First-principles data

With r2SCAN+rVV10, we obtain for Cs2 O3 Ti1 (No. 63) a magnetic moment per atom of 0.0 μ_B/atom.